Simulation summary

Task: estimate the B2GP-PLYP-D3(BJ)//ωB97X-D3(BJ) result for the gas-phase ion-pair dissociation e⁻ + BHF → BH⁺ + F⁻ + e⁻ (remark: not checked against measurements).
Answer: thermodynamic energy threshold E_thr at 0 K 12.59 eV

Task: estimate the ωB97M-V//ωB97X-D3(BJ) result for the gas-phase electron–WH2Cl2 collision process yielding the WH2Cl⁺ fragment ion, a neutral Cl atom and 2 free electrons (remark: not checked against measurements).
Answer: thermodynamic energy threshold E_thr at 0 K 12.89 eV